Computed values

Q: What does r2SCAN give for the neutral Ni vacancy in Ni₃₁Si₁₂ [P321] (Ni-rich)?
A: The formation energy is 0.56 eV.

Q: What does r2SCAN give for the neutral As vacancy in CoAsS (cobalt arsenide sulfide) [P2₁3] (As-rich)?
A: The formation energy is 3.15 eV.